{"compound": "tetragonal Cs2PdSe8", "space_group": "I4_1/acd", "system": "geometry: r2SCAN-rVV10", "method": "HISS", "calculated band-gap energy [eV]": 2.41}
{"compound": "chloropyromorphite (Pb5(PO4)3Cl)", "method": "r2SCAN+rVV10, corrected for spin-orbit coupling", "calculated band-gap energy [eV]": 3.34}
{"compound": "rock-salt PbSe", "space_group": "Fm-3m", "system": "geometry: r2SCAN-rVV10", "experiment": "band gap 0.28 eV (300 K, direct)", "method": "PBE0", "calculated band-gap energy [eV]": 1.27}
{"compound": "RbClO3", "space_group": "R3m", "method": "RPBE", "remark": "it relaxed far from the starting structure", "calculated band-gap energy [eV]": 5.34}